Simulation summary

Task: estimate the DFT-HSE06 result for Li2NbAsO6 [R-3, No. 148].
Answer: volumetric mass density 4.873 g/cm3, ⟨dNN⟩ 1.867 Å, a-axis length 5.030 Å, c 12.95 Å and average nearest-neighbor distance at the 6-coordinate As site 1.820 Å

Q: What does DFT-r2SCAN give for MgZnC4N4S4 [I-4, No. 82]?
A: The volumetric mass density is 1.787 g/cm3, the ⟨dNN⟩ is 1.447 Å, the a-axis length is 10.93 Å and the average nearest-neighbor distance at the 4-coordinate Zn site is 2.364 Å.

Task: estimate the DFT-PBEsol result for Rb2CsNbSe4 [I-42m].
Answer: volumetric mass density 3.277 g/cm3, ⟨dNN⟩ 2.779 Å, a-axis length 7.593 Å, c 12.52 Å and mean distance between the Se site and its first-shell neighbors 2.398 Å

Q: What does DFT-r2SCAN give for CaMgScWO6 [Cm]?
A: The volumetric mass density is 5.587 g/cm3, the ⟨dNN⟩ is 2.010 Å, the a-axis length is 9.324 Å, the lattice parameter b is 5.631 Å, the c is 5.356 Å and the β (conventional cell) is 124.6 degrees.